At the r2SCAN+rVV10 shifted to the HSE06 gap level, C8H6ClN3O (P-1, triclinic) shows a refractive index at 589 nm for light polarized at 14° to b of 1.52, a 589 nm refractive index along an indicatrix axis inclined at 28° to a of 1.92 and a n at 589 nm along the indicatrix axis 31° from the crystallographic c axis of 2.12.
At the r2SCAN+rVV10 shifted to the HSE06 gap level, C5H9LiO2 (P21/c, monoclinic) shows a 589 nm refractive index along an indicatrix axis inclined at 43° to a of 1.51, a n at 589 nm along the indicatrix axis 36° from the crystallographic c axis of 1.55 and a refractive index n along [010] at λ = 589 nm of 1.58.
According to r2SCAN shifted to the HSE06 gap, Zr2Np2O5Se2 (I4/mmm, tetragonal) has an index of refraction at 589 nm for light polarized perpendicular to the c-axis of 2.55 and a refractive index along the c axis at 589 nm of 2.54.
According to r2SCAN shifted to the HSE06 gap + spin-orbit coupling, dibismuth trisulfate (C2/c, monoclinic) has a n at 589 nm along the indicatrix axis 37° from the crystallographic c axis of 1.83, a refractive index n along [010] at λ = 589 nm of 1.86 and a 589 nm refractive index along an indicatrix axis inclined at 49° to a of 1.89.
According to r2SCAN+rVV10 shifted to the HSE06 gap, C18H13AuFP (P-1, triclinic) has a refractive index at 589 nm for light polarized at 38° to b of 1.91, a n at 589 nm along the indicatrix axis 49° from the crystallographic c axis of 1.99 and a 589 nm refractive index along an indicatrix axis inclined at 54° to a of 2.03.
At the r2SCAN+U shifted to the HSE06 gap level, lithium iron aluminum fluoride (LiFeAlF6) (P42nm, tetragonal) shows an index of refraction at 589 nm for light polarized perpendicular to the c-axis of 1.45 and a refractive index along the c axis at 589 nm of 1.46.
At the r2SCAN+rVV10 shifted to the HSE06 gap level, DyI2Cl (C2/m) shows a n at 589 nm along the indicatrix axis 46° from the crystallographic c axis of 1.98, a refractive index n along [010] at λ = 589 nm of 2.00 and a 589 nm refractive index along an indicatrix axis inclined at 27° to a of 2.09.
At the r2SCAN+U shifted to the HSE06 gap level, barium silver nickel fluoride (BaAg2NiF6) (P21/c, monoclinic) shows a n at 589 nm along the indicatrix axis 17° from the crystallographic c axis of 1.64, a 589 nm refractive index along an indicatrix axis inclined at 16° to a of 1.65 and a refractive index n along [010] at λ = 589 nm of 1.65.